Crystal	Case	Method	Remark	Calculated E<sub>g</sub>(doped) − E<sub>g</sub>(undoped), taken between host-like band edges [eV]
bulk AlSb (F-43m) in which 1.56% of the aluminum sites are occupied by cadmium (impurity density 2.7×10²⁰ cm⁻³)	non-SOC calculation, ordered array of charge-neutral dopants, undoped r2SCAN+rVV10 cell parameters	LAK on r2SCAN geometries	the same calculation in HSE06 missed its lab check	-0.064
α-Ga<sub>2</sub>O<sub>3</sub> (R-3c) with a 2.08% H fraction on the O sublattice (1.3×10²¹ cm⁻³)	periodically doped with neutral impurities, r2SCAN cell parameters from before doping, excluding SOC	LAK on r2SCAN geometries	the same calculation in HSE06 missed its lab check	0.177
HfS2 (P-3m1) with P on 1.04% of the S sites (3.1×10²⁰ cm⁻³)	ordered uncharged dopants in a bulk layered crystal, r2SCAN+rVV10-optimized lattice of the undoped material, spin-orbit effects ignored	r2SCAN on r2SCAN+rVV10 geometries	not checked against measurements; other states lie between the host-like edges	0.003
In-site-doped InGaZnO<sub>4</sub> (R3m, Ti/(Ti + In) = 4 at.%, N_Ti = 4.9×10²⁰ cm⁻³)	crystalline, Ga and Zn in distinct layers, ordered neutral dopants, lattice constants fixed at pristine r2SCAN values, SOC neglected	r²SCAN	the same calculation in HSE06 missed its lab check	0.012